Calculated properties

## CoO6SnTe (P-31c)
r2SCAN+U results
mean on site force constant (Co): 109 N/m
mean on site force constant (Sn): 447 N/m
mean on site force constant (Te): 738 N/m
mean on site force constant (O): 239 N/m

## B3Ba5FO9 (Pnma), absolute temperature 300 K
r²SCAN results
lattice thermal conductivity (a): 0.96 W/(m K)
lattice thermal conductivity (b): 0.85 W/(m K)
lattice thermal conductivity (c): 0.90 W/(m K)

## BaSn2S3 (P21/m)
r2SCAN+rVV10 results
highest phonon frequency: 336 cm-1
highest longitudinal phonon frequency at gamma: 333 cm-1
mean phonon frequency: 148 cm-1
Debye temperature of the mean phonon frequency: 284 K
widest phonon gap: 21 cm-1
zero point energy: 27.6 meV/atom

## Al2BeN4Si (I-42m)
r²SCAN results
highest polar longitudinal frequency: 1013 cm-1

## Ba2InLaS5 (Cmc2_1)
r2SCAN+rVV10 results
remark: without LO-TO splitting
highest zone-center phonon frequency: 350 cm-1

## Al4CoO8Zn (F-43m)
r2SCAN+U and HSE06 results
elastic constant (C11): 300 GPa
elastic constant (C12): 169 GPa
elastic constant (C44): 144 GPa

## orthorhombic O5TiY2
r²SCAN results
mean on site force constant (Y): 216 N/m
mean on site force constant (Ti): 496 N/m
mean on site force constant (O): 200 N/m

## As2BaO8Sr2 (R-3m), electron transport
HSE06 with spin–orbit coupling results
Seebeck coefficient at 900 K (doping 1e+18 per cm³): -521 μV/K
Seebeck coefficient at 900 K (doping 1e+19 per cm³): -324 μV/K
Seebeck coefficient at 900 K (doping 1e+20 per cm³): -145 μV/K